First-principles data

reaction Rh(EtCp)* + O* → Rh(cyclo[C(CHCH3)CHCHCHCH])* + OH* on Rh(100); harmonic transition-state theory on RPBE//rev-vdW-DF2 (remark: an adsorbate's ring lies on the surface, and has nearly left its metal; the barrier may be too low, as DFT didn't follow the whole path); log₁₀(k_−1/s⁻¹), reverse step, per site with θ = 1 for each reacting adsorbate, T = 300 °C: 5.7
RuCl2(CO)3* + Si* → RuCl(CO)3* + SiCl* on Ru(0001); harmonic transition-state theory on RPBE//rev-vdW-DF2 (remark: a ligand is bound by another atom than usual; only an estimate, as no saddle converged; further bonds break past the saddle); log₁₀(k_−1/s⁻¹), reverse step, per site with θ = 1 for each reacting adsorbate, T = 300 °C: 1.2
CH3CH2I(ad) → C2H5(ad) + I(ad) on Cp/Ir(111) (Cp precoverage 1.9 × 10¹⁴ cm⁻²), 1.61 nm² surface supercell; harmonic transition-state theory on RPBE//rev-vdW-DF2 (remark: the layer has a lower arrangement that the search missed; further bonds break past the saddle); log₁₀(k_−1/s⁻¹), reverse step, per site with θ = 1 for each reacting adsorbate, T = 300 °C: 1.6
reaction Si3H8* → SiH3SiH2* + SiH3* on Ni-terminated δ-Ni2Si(100) (axes b < a < c) precovered with 2.9 CH2CHCH2 per nm², 1.05 nm² surface supercell; harmonic transition-state theory on rev-vdW-DF2 (remark: this method missed its lab check on clean surfaces' barriers; the layer rearranges into a higher form than its reference, and a lower one may exist; an adsorbate has partly split); log₁₀(k_−1/s⁻¹), reverse step, per site with θ = 1 for each reacting adsorbate, T = 300 °C: 0.6
decomposition of surface-bound SiHCl3 to surface-bound SiHCl2 and Cl on Si-terminated Mo3Si(110) bearing an Cl precoverage of 8.9 per nm², 1.35 nm² surface supercell; harmonic transition-state theory on RPBE//rev-vdW-DF2 (remark: the layer rearranges into a higher form than its reference, and a lower one may exist; the saddle has no imaginary mode on a rigid slab; the surface itself rearranges; DFT didn't follow the whole path; the saddle is mainly another motion than the bond's breaking); log₁₀(k_−1/s⁻¹), reverse step, per site with θ = 1 for each reacting adsorbate, T = 300 °C: 4.5
reaction CH2C(C)CH2* → CH2C(C)CH* + H* on Al-terminated RuAl(100) precovered with 1.9 tmm per nm², 1.07 nm² cell, tmm: trimethylenemethane; harmonic transition-state theory on RPBE//rev-vdW-DF2; log₁₀(k_−1/s⁻¹), reverse step, per site with θ = 1 for each reacting adsorbate, T = 300 °C: 9.0
*Al(CH3)F → *Al(CH3) + *F over Pt(111); harmonic transition-state theory on RPBE//rev-vdW-DF2; log₁₀(k_−1/s⁻¹), reverse step, per site with θ = 1 for each reacting adsorbate, T = 300 °C: 11.5
the reaction AlCpI2* → AlCpI* + I* on Al/Cu-terminated η2-CuAl(001) (axes b < c < a); harmonic transition-state theory on rev-vdW-DF2 (remark: this method missed its lab check on barriers; an adsorbate has partly split; the barrier may be too low, as DFT didn't follow the whole path); log₁₀(k_−1/s⁻¹), reverse step, per site with θ = 1 for each reacting adsorbate, T = 300 °C: 12.2